We ran DFT (PBEsol) on K2SnAs2 (space group Ibam) (-1.6% uniaxial strain along [010]) and found that its electron effective mass is 0.16 electron masses.

When BaSr2Sc4O9 (space group R-3m) is calculated with mBEEF, the hole mass (harmonic mean over directions) is 1.384 m_e.